Simulation summary

formula & case & functional & remark & result \\
\hline
yttrium–rhodium neutral-atom pair in isolation & lowest state found, impact parameter b = 0, vs. E$_{cm}$ & scalar-relativistic r²SCAN & not checked against measurements & distance of closest approach at 1 eV 1.651 Å; distance of closest approach at 3 eV 1.606 Å; distance of closest approach at 10 eV 1.499 Å; distance of closest approach at 30 eV 1.339 Å; distance of closest approach at 100 eV 1.117 Å; distance of closest approach at 300 eV 0.905 Å \\
sulfur–argon neutral-atom pair in isolation & lowest state found, impact parameter b = 0, vs. E$_{cm}$ & scalar-relativistic ωB97M-V & not checked against measurements & distance of closest approach at 1000 eV 0.4398 Å; distance of closest approach at 3000 eV 0.2779 Å \\